Computed values

[r2SCAN] Co2Pd2Ni (I4mm, #107): lattice parameter a = 2.638 Å, lattice constant c = 17.93 Å, mass density = 10.36 g/cm3, mean nearest-neighbor separation = 2.514 Å, shortest interatomic distance d_min = 2.436 Å
[r²SCAN+D3(BJ)] Zn2In2S5 (R3m): lattice parameter a = 3.862 Å, lattice constant c = 45.43 Å, mass density = 4.419 g/cm3, mean nearest-neighbor separation = 2.379 Å, average spacing between neighboring layers = 15.14 Å; vs lab value: a = 3.85, c = 46.27 Å (IIIa, 300 K)
[r2SCAN] Ba4N2F (R-3m, #166), O atom occupying a N lattice site (O_N), 1 in 8: lattice parameter a = 3.981 Å, lattice constant c = 42.70 Å, average bond length at the dopant site (6 nearest neighbors) = 2.757 Å, change in average atomic volume = -1.196 %
[HSE06] Ba2GeP2 (P21/c, #14), Al atom occupying a Ge lattice site (Al_Ge), 1 in 8: lattice parameter a = 8.629 Å, cell parameter along the b axis = 9.565 Å, lattice constant c = 7.531 Å, average bond length at the dopant site (3 nearest neighbors) = 2.341 Å, change in average atomic volume = 0.330 %